Na2MgSbBr (#129); optB86b-vdW; E_f: -0.95 eV per atom
Ni3B4 (Immm), (121) surface, no spin; DFT (PBEsol); WF: 5.34 eV
TlZr4Te5 (#187); r2SCAN+rVV10; E_f: -0.95 eV per atom
Ta5PtZn2 (#115), (112) surface plane; DFT (r2SCAN); WF: 4.14 eV